optB88-vdW gives a (110)-oriented FeSi-type PdAl surface (13.7 Å thick film) a theoretical energy gap of 0.00 eV.
HSE12s+SOC gives a 2D sheet of Y2CI2 (space group P-3m1) (thickness 1 layer) a theoretical energy gap of 0.91 eV.
PET-OMAD-S (machine-learned potential) gives the (10-10) surface of ZrTaCSn (space group P-3m1) (11.4 Å film) a surface formation energy of 2.32 J m⁻².
HSE06 gives a (100)-oriented V7Cr surface (space group I4/mmm) (4.2 Å thick film) a work function Φ of 4.75 eV.
HSE06 gives a (100)-oriented CeRuSi3 surface (space group I4mm) (6.2 Å thick film) a work function Φ of 4.15 eV.
PBEsol predicts that MgIr2Sn2 (space group Pmmn) has a N(E) within ~0.4 eV of EF of 0.409 states/eV per atom.
PBEsol+U+SOC gives a (10-10)-oriented Li3PrSb2 surface (space group P-3m1) (3.9 Å thick film) a work function Φ of 3.15 eV.
MACE-MPA-0+D3(BJ) (machine-learned potential) gives a selenium substitutional on oxygen (Se_O) (next to 4 Mg and 2 Zn) in MgZnO2 (space group P2/m) (site fraction 1/16) (remark: doubtful) a ΔE_sub of 6.03 eV.
PBEsol predicts that CaYNi4Si4 (space group Cmmm) has a N(E) within ~0.4 eV of EF of 0.628 states/eV per atom.
HSE06 predicts that a chlorine substitutional on sulfur (Cl_S) (next to 3 Cu and 1 Ge) in Cu2GeS3 (space group Imm2) (site fraction 1/15) has a ΔE_sub of 0.52 eV.
r²SCAN predicts that the (100) surface of Fe2PtNi (space group I-4m2) (5.5 Å film) (remark: doubtful: it includes the strain energy of another functional's geometry) has a surface formation energy of 2.32 J m⁻².
BEEF-vdW predicts that Ag2Cu2O3 (space group Fddd) has a N(E) within ~0.4 eV of EF of 0.382 states/eV per atom, a spin polarization near EF of 15.41 % and a largest local spin magnetic moment μ_spin of 0.239 μ_B.